[MACE-MPA-0 (machine-learned potential)] InGa₃Al₂N₆ (Pmm2): bulk modulus = 162 GPa